Calculated properties

Ga5AlSb6 (Cm)
functional: r²SCAN
volume: 29.0 Å³ per atom